DFT results

We ran TASK on Ca3PI3 (Pmm2) and found that its harmonic average of the effective mass of holes over crystal directions is 1.574 m₀. When Mg2LaCdP3 (P63/mmc) is calculated with r2SCAN+SOC, the harmonic average of the effective mass of holes over crystal directions is 0.304 m₀. We ran mBEEF on cubic BaSrZrPdO₆ (No. 216) (remark: doubtful) and found that its harmonic average of the effective mass of holes over crystal directions is 2.537 m₀. When tetragonal Sr₂Br₃Cl (No. 115) is calculated with DFT (LDA), the harmonic average of the effective mass of holes over crystal directions is 0.811 m₀, the polycrystalline shear modulus in the Voigt-Reuss-Hill approximation is 12.43 GPa, the Young's modulus E in the Hill approximation is 33.66 GPa, the largest normal-mode wavenumber at the simulation cell's Brillouin-zone center is 158.7 1/cm, the ΔE_mix vs. Fm-3m SrCl₂ and Fm-3m SrBr₂ is 11.74 meV/atom and the VRH Poisson's ratio is 0.354. We ran DFT-r2SCAN on hexagonal In₃P₂As (No. 186) and found that its harmonic average of the effective mass of holes over crystal directions is 0.143 m₀. When monoclinic In₂AlPSb₂ (No. 8) is calculated with DFT-r2SCAN, the harmonic average of the effective mass of holes over crystal directions is 0.126 m₀. We ran DFT-r2SCAN on FrKBrCl (P2/m) (remark: doubtful) and found that its harmonic average of the effective mass of holes over crystal directions is 1.570 m₀. We ran DFT-r2SCAN on Ba2ScTaO6 (P4/mmm) (remark: doubtful) and found that its harmonic average of the effective mass of holes over crystal directions is 0.840 m₀.